DFT results

Formula & Space group & System & Method & Remark & Result \\
\hline
rhenium aluminum boride (Re$_{2}$AlB$_{2}$) & Cmmm & (110) surface, 5.9 Å thick layer & PBEsol & - & DOS within ~0.2 eV of E$_{F}$ 0.806 states/eV per atom \\
La$_{4}$AsN$_{3}$ & Pm-3m & - & PBE & doubtful & G$_{H}$ 57.12 GPa; Young's modulus (Voigt–Reuss–Hill average) 142.5 GPa; Hill-averaged Poisson ratio 0.247; longitudinal sound velocity v$_{l}$ (polycrystalline) 5.154 km s⁻¹; polycrystalline transverse sound velocity 2.986 km s⁻¹; θ$_{D}$^el 353.2 K \\